When Sc2YS (R-3m) is calculated with SevenNet-l3i5 (machine-learned potential), the lowest optical phonon at the zone centre (negative if imaginary) is 75.23 cm⁻¹.